ferroelectric t-PbZr0.5Ti0.5O3(001) (P4mm) between (001)-oriented nickel plates with no voltage across them, 16 cation planes thick, ending in (Zr,Ti)O2 below and PbO above, ordered alloy, fcc Ni strained to fit the film, single domain, at the bottom electrode | LDA on r2SCAN+rVV10 geometries (remark: the same calculation in r2SCAN+rVV10 missed its lab check; an interface reacted; carriers spilled into the film in r2SCAN+rVV10, so barriers and fields reflect a pinned band edge, not the interface; includes any change in the interface's bonding) | change in the electron barrier on polarization switching (pointing away from the electrode minus toward it) 1.47 eV
WZ Al0.86B0.14N(0001) between N-terminated MoN(0001) plates with no voltage across them, thickness 8 cation layers, zigzag-chain ordering of the minority cation, MoN in the NiAs structure strained to the film's in-plane lattice, single domain, abrupt interfaces | PBEsol on r2SCAN+rVV10 geometries (remark: the same calculation in r2SCAN+rVV10 missed its lab check; the electrode is strained by up to 6.4%; an electrode reconstructed; sensitive to spin; includes any change in the interface's bonding) | change in the electron barrier on polarization switching (pointing away from the electrode minus toward it) 1.36 eV
Mo/o-Hf0.5Zr0.5O2/Mo stack in short circuit ((001)-oriented Pca2_1 film, (111)-oriented metal), 8 cation monolayers, no alloy disorder, single-domain state, abrupt contacts to bcc Mo strained onto the film, P defined relative to centrosymmetric cubic fluorite | TASK on r2SCAN+rVV10 geometries (remark: the same calculation in r2SCAN+rVV10 missed its lab check; the electrode is strained by up to 6.3%; an electrode reconstructed; includes any change in the interface's bonding) | change in the electron barrier on polarization switching (pointing away from the electrode minus toward it) -1.22 eV
ferroelectric t-BaTiO3(001) (P4mm) between (001)-oriented platinum plates with no voltage across them, 17 cation planes thick, ending in BaO, fcc Pt strained to fit the film, abrupt single-domain model, with Sr in place of all the outermost cations at its top interface, at the top electrode | r2SCAN+rVV10 (remark: this method missed its lab check; includes any change in the interface's bonding) | change in the electron barrier on polarization switching (pointing away from the electrode minus toward it) 0.32 eV | effective screening length 0.040 Å
polar o-phase (Pca21) Hf0.5Zr0.5O2 (111) layer between two grounded Ir (111) contacts, 10 cation layers thick, ordered alloy, fcc Ir strained to match the film, abrupt interfaces, single domain, polarization relative to cubic fluorite | RPBE on r2SCAN+rVV10 geometries (remark: the same calculation in r2SCAN+rVV10 missed its lab check; includes any change in the interface's bonding) | change in the electron barrier on polarization switching (pointing away from the electrode minus toward it) -0.14 eV
Mo/o-ZrO2/Mo stack in short circuit ((001)-oriented Pca2_1 film, (110)-oriented metal), 8 cation planes thick, bcc Mo strained to fit the film, abrupt single-domain model, polarization counted from cubic fluorite, with 1/2 H added for each outermost cation at its top interface, at the bottom electrode | PBEsol with a finer k-mesh on r2SCAN+rVV10 geometries (remark: the same calculation in r2SCAN+rVV10 missed its lab check; includes any change in the interface's bonding) | change in the electron barrier on polarization switching (pointing away from the electrode minus toward it) -0.02 eV
a shorted capacitor of polar (Pca21) ZrO2 (001) between Ti-ended TiC(111) electrodes, 8 cation planes thick, rock-salt TiC strained to fit the film, abrupt single-domain model, polarization counted from cubic fluorite | PBEsol with a finer k-mesh on r2SCAN+rVV10 geometries (remark: the same calculation in r2SCAN+rVV10 missed its lab check; includes any change in the interface's bonding) | change in the electron barrier on polarization switching (pointing away from the electrode minus toward it) 0.11 eV
(0001)-oriented wurtzite Al0.86B0.14N between shorted (111)-oriented tungsten electrodes, 8-cation-layer monodomain film, minority cations ordered in zigzag chains, sharp interfaces, bcc W electrodes strained to the film lattice | PBEsol on r2SCAN+rVV10 geometries (remark: the same calculation in r2SCAN+rVV10 missed its lab check; includes any change in the interface's bonding) | change in the electron barrier on polarization switching (pointing away from the electrode minus toward it) 0.62 eV
(0001)-oriented wurtzite Al0.67Sc0.33N between shorted (111)-oriented platinum electrodes, 8 cation planes thick, ordered alloy with zigzag chains of the rarer cation, fcc Pt strained to fit the film, abrupt single-domain model, with Nb in place of the metal of the electrode's first plane at its top interface, at the bottom electrode | PBEsol on r2SCAN+rVV10 geometries (remark: the same calculation in r2SCAN+rVV10 missed its lab check; an electrode reconstructed; includes any change in the interface's bonding) | change in the electron barrier on polarization switching (pointing away from the electrode minus toward it) -0.42 eV
W/o-Hf0.5Zr0.5O2/W stack in short circuit ((001)-oriented Pca2_1 film, (110)-oriented metal), 8 cation planes thick, ordered alloy, bcc W strained to fit the film, abrupt single-domain model, polarization counted from cubic fluorite, with Mo in place of all the outermost cations and 1 O added for each outermost cation at its top interface, at the bottom electrode | spin-polarized r2SCAN+rVV10 on geometries relaxed without spin (remark: the same calculation in r2SCAN+rVV10 missed its lab check; sensitive to spin; includes any change in the interface's bonding) | change in the electron barrier on polarization switching (pointing away from the electrode minus toward it) -0.46 eV
Rh/o-HfO2/Rh stack in short circuit ((001)-oriented Pca2_1 film, (111)-oriented metal), monodomain ferroelectric 8 cation layers thick, fcc Rh strained to be commensurate with it, sharp interfaces, zero of polarization at cubic fluorite | LDA on r2SCAN+rVV10 geometries (remark: the same calculation in r2SCAN+rVV10 missed its lab check; the electrode is strained by up to 5.8%; includes any change in the interface's bonding) | change in the electron barrier on polarization switching (pointing away from the electrode minus toward it) -0.66 eV
Ru/o-HfO2/Ru stack in short circuit ((111)-oriented Pca2_1 film, (0001)-oriented metal), 6 cation planes thick, hcp Ru strained to fit the film, abrupt single-domain model, polarization counted from cubic fluorite, with 1/2 N added for each outermost cation at its top interface, at the top electrode | TASK on r2SCAN+rVV10 geometries (remark: the same calculation in r2SCAN+rVV10 missed its lab check; includes any change in the interface's bonding) | change in the electron barrier on polarization switching (pointing away from the electrode minus toward it) -0.01 eV
a shorted capacitor of polar (Pca21) HfO2 (001) between Ta-ended TaN(111) electrodes, 8 cation planes thick, rock-salt TaN strained to fit the film, abrupt single-domain model, polarization counted from cubic fluorite | r2SCAN+rVV10 (remark: this method missed its lab check; an electrode reconstructed; includes any change in the interface's bonding) | change in the electron barrier on polarization switching (pointing away from the electrode minus toward it) -0.85 eV | effective screening length -0.060 Å
wurtzite-phase Al0.67Sc0.33N (0001) layer between two grounded Ti-terminated TiN (111) contacts, 8 cation planes thick, ordered alloy with zigzag chains of the rarer cation, rock-salt TiN strained to fit the film, single domain, with 1/3 F added for each outermost cation at its top interface, at the top electrode | RPBE on r2SCAN+rVV10 geometries (remark: the same calculation in r2SCAN+rVV10 missed its lab check; the electrode is strained by up to 5.6%; an interface reacted; a band edge is near the Fermi level in r2SCAN+rVV10, so carriers may spill into the film; includes any change in the interface's bonding) | change in the electron barrier on polarization switching (pointing away from the electrode minus toward it) -0.93 eV
ferroelectric o-phase (Pca21) Hf0.5Zr0.5O2 (001) layer between two grounded Ti-terminated TiN (111) contacts, 8 cation planes thick, ordered alloy, rock-salt TiN strained to fit the film, single domain, polarization counted from cubic fluorite, with Sn in place of all the outermost cations at its top interface, at the top electrode | LDA on r2SCAN+rVV10 geometries (remark: the same calculation in r2SCAN+rVV10 missed its lab check; an interface reacted; includes any change in the interface's bonding) | change in the electron barrier on polarization switching (pointing away from the electrode minus toward it) 0.77 eV
a shorted capacitor of tetragonal (P4mm) PbTiO3 (001) between Co-ended CoAl(001) electrodes, 16 cation planes thick, ending in TiO2 below and PbO above, CsCl-type CoAl strained to fit the film, abrupt single-domain model, at the top electrode | r2SCAN+rVV10 (remark: this method missed its lab check; carriers spilled into the film in r2SCAN+rVV10, so barriers and fields reflect a pinned band edge, not the interface; sensitive to spin; includes any change in the interface's bonding) | change in the electron barrier on polarization switching (pointing away from the electrode minus toward it) 0.78 eV | effective screening length 0.047 Å
a shorted capacitor of polar (Pca21) Hf0.5Zr0.5O2 (001) between N-ended ZrN(111) electrodes, 8 cation planes thick, ordered alloy, rock-salt ZrN strained to fit the film, abrupt single-domain model, polarization counted from cubic fluorite | PBEsol on r2SCAN+rVV10 geometries (remark: the same calculation in r2SCAN+rVV10 missed its lab check; the electrode is strained by up to 6.7%; an electrode reconstructed; includes any change in the interface's bonding) | change in the electron barrier on polarization switching (pointing away from the electrode minus toward it) -0.47 eV
PbZr0.5Ti0.5O3(001) thin-film capacitor (polar tetragonal P4mm phase) with Rh-terminated RhAl(001) electrodes at zero bias (short circuit), 17 cation planes thick, ending in PbO, ordered alloy, CsCl-type RhAl strained to fit the film, abrupt single-domain model | r2SCAN+rVV10 (remark: this method missed its lab check; the electrode is strained by up to 5.2%; includes any change in the interface's bonding) | change in the electron barrier on polarization switching (pointing away from the electrode minus toward it) 0.42 eV | effective screening length 0.023 Å
shorted capacitor of polar (Pca21) Hf0.5Zr0.5O2 (001) on Ti-ended TiN(111) and under Ir(111), 8 cation planes thick, ordered alloy, rock-salt TiN and fcc Ir strained to fit the film, abrupt single-domain model, polarization counted from cubic fluorite, at the top electrode | PBEsol on r2SCAN+rVV10 geometries (remark: the same calculation in r2SCAN+rVV10 missed its lab check; the top electrode is strained by up to 6.9%; includes any change in the interface's bonding) | change in the electron barrier on polarization switching (pointing away from the electrode minus toward it) -0.81 eV
W/o-ZrO2/W stack in short circuit ((001)-oriented Pca2_1 film, (110)-oriented metal), 8 cation planes thick, bcc W strained to fit the film, abrupt single-domain model, polarization counted from cubic fluorite, with 1 O removed for each outermost cation at its top interface, at the bottom electrode | PBEsol on r2SCAN+rVV10 geometries (remark: the same calculation in r2SCAN+rVV10 missed its lab check; includes any change in the interface's bonding) | change in the electron barrier on polarization switching (pointing away from the electrode minus toward it) -0.47 eV
Ru/o-Hf0.5Zr0.5O2/Ru stack in short circuit ((111)-oriented Pca2_1 film, (0001)-oriented metal), 6 cation planes thick, ordered alloy, hcp Ru strained to fit the film, abrupt single-domain model, polarization counted from cubic fluorite, with Pt in place of the metal of the electrode's first plane at its top interface, at the bottom electrode | LDA on r2SCAN+rVV10 geometries (remark: the same calculation in r2SCAN+rVV10 missed its lab check; includes any change in the interface's bonding) | change in the electron barrier on polarization switching (pointing away from the electrode minus toward it) -0.20 eV
a shorted capacitor of wurtzite AlN (0001) between Pt(111) electrodes, 8 cation planes thick, fcc Pt strained to fit the film, abrupt single-domain model, with 1 N added for each outermost cation at its top interface, at the top electrode | LDA on r2SCAN+rVV10 geometries (remark: the same calculation in r2SCAN+rVV10 missed its lab check; an electrode reconstructed; includes any change in the interface's bonding) | change in the electron barrier on polarization switching (pointing away from the electrode minus toward it) 1.59 eV
wurtzite-phase AlN (0001) layer between two grounded Ti-terminated TiN (111) contacts, 8 cation planes thick, rock-salt TiN strained to fit the film, abrupt single-domain model, with 1/3 N removed for each outermost cation at its top interface, at the bottom electrode | RPBE on r2SCAN+rVV10 geometries (remark: the same calculation in r2SCAN+rVV10 missed its lab check; sensitive to spin; includes any change in the interface's bonding) | change in the electron barrier on polarization switching (pointing away from the electrode minus toward it) -0.31 eV
ferroelectric o-phase (Pca21) Hf0.5Zr0.5O2 (001) layer between two grounded Ta-terminated TaN (111) contacts, 8 cation planes thick, ordered alloy, rock-salt TaN strained to fit the film, abrupt single-domain model, polarization counted from cubic fluorite, with 1/2 O added and 1/2 H added for each outermost cation at its top interface, at the top electrode | PBEsol with a finer k-mesh on r2SCAN+rVV10 geometries (remark: the same calculation in r2SCAN+rVV10 missed its lab check; an electrode reconstructed; a band edge may be pinned at the Fermi level; includes any change in the interface's bonding) | change in the electron barrier on polarization switching (pointing away from the electrode minus toward it) -0.91 eV
ferroelectric t-PbZr0.5Ti0.5O3(001) (P4mm) between (001)-oriented silver plates with no voltage across them, 16 cation planes thick, ending in (Zr,Ti)O2 below and PbO above, ordered alloy, fcc Ag strained to fit the film, single domain, at the bottom electrode | TASK on r2SCAN+rVV10 geometries (remark: the same calculation in r2SCAN+rVV10 missed its lab check; sensitive to the k-mesh; an interface reacted; includes any change in the interface's bonding) | change in the electron barrier on polarization switching (pointing away from the electrode minus toward it) 1.85 eV
Pd/o-HfO2/Pd stack in short circuit ((001)-oriented Pca2_1 film, (111)-oriented metal), monodomain ferroelectric 8 cation layers thick, fcc Pd strained to be commensurate with it, sharp interfaces, zero of polarization at cubic fluorite | PBEsol on r2SCAN+rVV10 geometries (remark: the same calculation in r2SCAN+rVV10 missed its lab check; the electrode is strained by up to 5.3%; an electrode reconstructed; includes any change in the interface's bonding) | change in the electron barrier on polarization switching (pointing away from the electrode minus toward it) -0.71 eV
shorted capacitor of wurtzite Al0.67Sc0.33N (0001) on Al(111) and under Ru(0001), 8 cation planes thick, ordered alloy with zigzag chains of the rarer cation, fcc Al and hcp Ru strained to fit the film, abrupt single-domain model, at the top electrode | LDA on r2SCAN+rVV10 geometries (remark: the same calculation in r2SCAN+rVV10 missed its lab check; an electrode reconstructed; includes any change in the interface's bonding) | change in the electron barrier on polarization switching (pointing away from the electrode minus toward it) -0.49 eV
a shorted capacitor of wurtzite Al0.67Sc0.33N (0001) between Mo(110) electrodes, 8 cation planes thick, ordered alloy with zigzag chains of the rarer cation, bcc Mo strained to fit the film, single domain, with Y in place of all the outermost cations at its top interface, at the top electrode | PBEsol on r2SCAN+rVV10 geometries (remark: the same calculation in r2SCAN+rVV10 missed its lab check; an interface reacted; carriers spilled into the film in r2SCAN+rVV10, so barriers and fields reflect a pinned band edge, not the interface; includes any change in the interface's bonding) | change in the electron barrier on polarization switching (pointing away from the electrode minus toward it) -1.85 eV
wurtzite Zn0.67Mg0.33O(0001) sandwiched between short-circuited Zr(0001) electrodes, 8-cation-layer film, minority cations ordered in zigzag chains, hcp-Zr electrodes strained to the film lattice, monodomain | r2SCAN+rVV10 (remark: this method missed its lab check; an interface reacted; carriers spilled into the film in r2SCAN+rVV10, so barriers and fields reflect a pinned band edge, not the interface; includes any change in the interface's bonding) | change in the electron barrier on polarization switching (pointing away from the electrode minus toward it) -0.95 eV | effective screening length -0.048 Å
(0001)-oriented wurtzite Al0.75Y0.25N between shorted (110)-oriented tungsten electrodes, 8-cation-plane film, ordering with zigzag chains of the rarer cation, bcc W electrodes strained to the film lattice, single-domain polarization | PBEsol with a finer k-mesh on r2SCAN+rVV10 geometries (remark: the same calculation in r2SCAN+rVV10 missed its lab check; the electrode is strained by up to 5.4%; an interface reacted; includes any change in the interface's bonding) | change in the electron barrier on polarization switching (pointing away from the electrode minus toward it) -0.78 eV
a shorted capacitor of tetragonal (P4mm) PbTiO3 (001) between Al(001) electrodes, 16 cation planes thick, ending in TiO2 below and PbO above, fcc Al strained to fit the film, abrupt single-domain model, at the bottom electrode | PBEsol with a finer k-mesh on r2SCAN+rVV10 geometries (remark: the same calculation in r2SCAN+rVV10 missed its lab check; carriers spilled into the film in r2SCAN+rVV10, so barriers and fields reflect a pinned band edge, not the interface; an electrode reconstructed; sensitive to the k-mesh; includes any change in the interface's bonding) | change in the electron barrier on polarization switching (pointing away from the electrode minus toward it) 0.49 eV
ferroelectric o-phase (Pca21) Hf0.5Zr0.5O2 (001) layer between two grounded O-terminated IrO2 (100) contacts, 8 cation planes thick, ordered alloy, rutile IrO2 strained to fit the film, abrupt single-domain model, polarization counted from cubic fluorite, with 1 O added for each outermost cation at its top interface, at the bottom electrode | TASK on r2SCAN+rVV10 geometries (remark: the same calculation in r2SCAN+rVV10 missed its lab check; carriers spilled into the film in r2SCAN+rVV10, so barriers and fields reflect a pinned band edge, not the interface; includes any change in the interface's bonding) | change in the electron barrier on polarization switching (pointing away from the electrode minus toward it) 2.07 eV